First-principles data

Formula & Space group & Theory & Shear modulus μ [GPa] & Modulus of elasticity [GPa] \\
\hline
zirconium silicon telluride & P4/nmm, #129 & DFT-PBEsol & 53 & 127 \\
Mo3Sb & P4/nmm & DFT-r2SCAN & 55 & 139 \\
CsPt3Ga4 & R-3m & r²SCAN+rVV10 & 24 & 63 \\
Zr8B5AsN4 & P63/mmc, #194 & DFT-PBEsol & 149 & 366 \\